Pca2₁ ZrO2 with 3.12% Mg on cation sites, compensated by vacancies on 1.56% of O sites, (111) film at +2% biaxial strain, one quasi-random Zr31MgO63 cell, uniform polarization reversal with the polar and spacer layers swapping roles; HSE06 on r2SCAN+rVV10 geometries (remark: not checked against measurements); switching barrier 27.0 meV per formula unit
Pca2₁ Hf0.25Zr0.75O2 with 3.12% Sr on cation sites, compensated by vacancies on 1.56% of O sites, stress-free, one quasi-random Zr24Hf7SrO63 cell; r2SCAN+rVV10; effective coordination number of Sr 6.3; mean bond length of Sr 2.444 Å; effective coordination number of Zr 6.6; mean bond length of Zr 2.142 Å; effective coordination number of Hf 6.7; mean bond length of Hf 2.132 Å